Computed values

Q: What does PBEsol on r²SCAN geometries give for Bi solute in IrO2 in P4_2/mnm (rich limits set by the pure elements or spontaneous vacancies, ignoring other compounds) (remark: the same calculation in r2SCAN missed its lab check)?
A: The equilibrium activation energy Q for diffusion via Ir vacancies in the Ir-rich limit, measured from its lowest-energy site is 7.18 eV and the equilibrium E_a for Ir-vacancy-assisted diffusion from the ground-state site, O-rich is 4.52 eV.

Task: estimate the DFT-r2SCAN result for Ag solute in IrSi in Pnma (rich limits set by the pure elements or spontaneous vacancies, ignoring other compounds) (remark: this method missed its lab check; this route is in doubt).
Answer: equilibrium activation energy Q for diffusion via Ir vacancies in the Ir-rich limit, measured from its lowest-energy site 5.06 eV and equilibrium E_a for Ir-vacancy-assisted diffusion from the ground-state site, Si-rich 3.59 eV